First-principles data

crystal; space group; case; functional; cleaving energy [J/m²]
monoclinic Se4 Sn1 Zr1; No. 10; free-standing 2D crystal, 2-layer-thick film; PBE+D3(BJ); 0.4